We ran r2SCAN on ScTlTe2 (I4/mcm) and found that its theoretical band gap E_g is 1.46 eV.
When ZnMn2O4 (spinel, I41/amd) is measured, the band gap is 1.7 eV (p-type). We ran PBE on zinc manganese oxide (ZnMn2O4) (Imma) (-0.5% biaxial strain in the (001) plane) and found that its theoretical band gap E_g is 0.00 eV.
Measurements on K0.5Bi0.5TiO3 (alloy, P4mm) find an optical gap of 3.01 eV (ceramic, direct, (αhν)^2 plot, UV-visible Tauc plot). When BiKO6Ti2 (Fm-3m) is calculated with PBEsol, the theoretical band gap E_g is 1.44 eV.
When TiMoRe2 (Fm-3m) (-1% biaxial strain in the (110) plane) is calculated with PBEsol, the theoretical band gap E_g is 0.00 eV.
When W2Mo2Se3Te5 (P3m1) (+3.38% shear strain between [1-100] and [0001]) is calculated with HSE06@PBE, the theoretical band gap E_g is 0.97 eV.
In experiments on NiPS3 (C2/m), the band gap is 1.6 eV (monoclinic, approximate). We ran HSEsol on NiPS3 (C2/m) and found that its theoretical band gap E_g is 2.65 eV.
We ran PBE0@PBE on a sheet of AlCl3 (+2% biaxial strain in its plane) and found that its theoretical band gap E_g is 7.79 eV.
We ran GW (G0W0 from PBE) on cubic perovskite caesium lead bromide (+1.5% biaxial strain in the (001) plane) and found that its theoretical band gap E_g is 2.29 eV.